First-principles data

the (11$\bar{2}$0) rhombohedral Co-Cu-Al compound CoCu$_{2}$Al surface (space group R3m, No. 160) (5.2 Å slab) was studied in PBEsol, where its DOS within ~0.2 eV of E$_{F}$ equals 0.826 states/eV per atom, its degree of spin polarisation around E$_{F}$ equals -36.91 % and its largest atomic spin magnetic moment equals 1.502 Bohr magnetons.
the (110) cubic Mg-Gd compound Mg$_{3}$Gd surface (space group Fm$\bar{3}$m, No. 225) (7.7 Å slab) was studied in r2SCAN (remark: not the ground state; doubtful), where its DOS within ~0.2 eV of E$_{F}$ equals 0.662 states/eV per atom.
Within PBEsol, the (100) tetragonal Ba-Ni-Ga compound BaNiGa$_{3}$ surface (space group I4mm, No. 107) (6.6 Å slab) is found to have a DOS within ~0.2 eV of E$_{F}$ of 0.729 states/eV per atom.
Within HSE06, the (100) surface of Ta4FeCo (space group I422) (9.0 Å film) (remark: doubtful: the k-mesh, or the interpolation on it, may be too coarse) is found to have a DOS within ~0.2 eV of E$_{F}$ of 0.646 states/eV per atom.
The (100) surface of Zr2Ni2Sn (space group P42/mnm) (3.5 Å film) was studied in HSE06, where its DOS within ~0.2 eV of E$_{F}$ equals 0.812 states/eV per atom.
A slab cut parallel to the (100) plane of Sr-Mg-Ag compound SrMgAg (roughly 9 angstroms thick, using the ordered phase's crystallographic axes, outermost silver atoms replaced by cadmium) was studied in HSE12+SOC, where its DOS within ~0.2 eV of E$_{F}$ equals 0.614 states/eV per atom.
the (11$\bar{2}$0) hexagonal Sc-In-Al compound ScInAl surface (space group P$\bar{6}$m2, No. 187) (7.0 Å slab) was studied in PBEsol (remark: doubtful), where its DOS within ~0.2 eV of E$_{F}$ equals 0.739 states/eV per atom.
A slab cut parallel to the (110) plane of Ti-Ta-Mn-Ir compound TiTaMnIr (~9 Å thick, outermost Ir replaced by Pd) was studied in HISS, where its DOS within ~0.2 eV of E$_{F}$ equals 0.362 states/eV per atom.